Calculated properties

formula & space group & functional & result \\
\hline
C11H9ClCuN9 & P21/m & r2SCAN+rVV10 & net magnetic moment μ 0.00 μB per atom \\
YSc2ZrSb2 & I4mm & r²SCAN & real part of the dielectric function at 633 nm 3.5; imaginary dielectric function ε2(633 nm) 12 \\